{"compound": "VNiGe(001) slab", "space_group": "Pnma, #62", "system": "t_film = 3.5 Å", "method": "HSE06", "remark": "doubtful: it includes the strain energy of another functional's geometry", "E_surf [J/m²]": 1.89}
{"compound": "Mg₂Ga₂Al₃(100) slab", "space_group": "C2/m, #12", "system": "t_film = 9.5 Å", "method": "r2SCAN+D3(BJ)", "remark": "doubtful: it includes the strain energy of another functional's geometry", "E_surf [J/m²]": 0.94}
{"compound": "Ca₂MgPAs(110) slab", "space_group": "Cmc2₁, #36", "system": "t_film = 12.2 Å", "method": "PBEsol", "E_surf [J/m²]": 1.12}
{"compound": "SrPd₂In(10-10) slab", "space_group": "P6₃/mmc, #194", "system": "t_film = 7.9 Å", "method": "PBEsol", "E_surf [J/m²]": 1.16}
{"compound": "V₇Co₆(10-11) slab", "space_group": "R-3m, #166", "system": "t_film = 11.9 Å", "method": "r²SCAN", "E_surf [J/m²]": 3.27}
{"compound": "CaZnO₂(001) slab", "space_group": "Pnma, #62", "system": "t_film = 5.3 Å", "method": "LDA", "remark": "doubtful: it includes the strain energy of another functional's geometry", "E_surf [J/m²]": 1.05}
{"compound": "nickel bismuthide (NiBi)", "space_group": "Cmcm, #63", "system": "(100)-oriented surface, t_film = 7.4 Å", "method": "r2SCAN+rVV10", "E_surf [J/m²]": 1.08}
{"compound": "Y3AgZn2", "space_group": "P4/mmm", "system": "(101) surface, 13.4 Å film", "method": "HSE06", "remark": "doubtful: it includes the strain energy of another functional's geometry", "E_surf [J/m²]": 1.34}